First-principles data

r²SCAN run on Sn occupying W sites at the (211) twin boundary of C11b WSi2, solute on the most highly compressed W site, 0.85 nm² of boundary per solute atom (remark: not checked against measurements) finished: segregation energy relative to a substitutional site in bulk WSi2 (negative = favorable segregation) = -1.15 eV
RPBE run on Ti substituting for Si at the coincidence interface of tetragonal WSi2(110) with Ta-terminated WC-type TaN(0001), one solute atom per 0.71 nm², matched at 4:9 surface cells, rotated by 0.2°, TaN strained by 3.1% and 2.3% (remark: not checked against measurements; an idealized interface, with no sites tried inside the TaN) finished: ΔE_seg for the lowest-energy segregation site, bulk WSi2 substitutional reference (negative = attractive) = -1.16 eV
RPBE run on Cu on the W site at the coincidence interface between tetragonal WSi2(110) and N-terminated TiN(111), areal solute density 1/0.71 nm⁻², commensurate 4:9 surface cells, θ = 0.2°, ε(TiN) = 1.2%, 0.4% (remark: not checked against measurements; an idealized interface, with no sites tried inside the TiN; the solute relaxes over 1 Å off that site) finished: ΔE_seg for the lowest-energy segregation site, bulk WSi2 substitutional reference (negative = attractive) = -2.20 eV